DFT results

crystal & symmetry & functional & remark & result \\
\hline
triclinic AgZn$_3$InS$_5$ & P1, No. 1 & DFT-HSE06 & - & computed E$_{gap}$ 2.4 eV \\
monoclinic SrCaAg & C2/m, No. 12 & DFT-r2SCAN & metallic, and in good metals electrons carry most of the heat & Pugh's ratio B/G 2.23; P-wave velocity V$_P$ 3.11 km s⁻¹; sound velocity v$_T$ (shear mode) 1.65 km s⁻¹; average sound speed v$_{avg}$ 1.84 km s⁻¹; Debye temperature T$_D$ 167 K; κ$_L$,min 0.33 W/m-K \\
monoclinic NpI$_2$Br$_2$ & P2/m, No. 10 & r2SCAN+rVV10 & - & Bader partial charge averaged over Np sites 2.01 e; Bader partial charge averaged over I sites -0.42 e; Bader partial charge averaged over Br sites -0.58 e \\
A-site-ordered perovskite LaCu$_3$Cr$_4$O$_{12}$ & - & r2SCAN+U & - & formation enthalpy -2.0 eV/atom \\
tetragonal MgTi$_2$NiPt$_2$Zn$_2$ & P-4m2, No. 115 & DFT-r2SCAN & - & magnetic moment per atom 0.0 μ_B/atom \\
ScRhSb & F-43m & DFT-r2SCAN & - & DOS(E$_F$) (with SOC) 0.86 per eV per atom \\
La2MnZrS6 & P21/c & DFT-r2SCAN & - & average electron effective mass 2.00 m_0 \\
tetragonal Ni$_9$InGe$_2$ & P4/mmm, No. 123 & DFT-r2SCAN & - & real relative permittivity (n² − k²) at 633 nm -15; imaginary permittivity ε″ at 633 nm 25 \\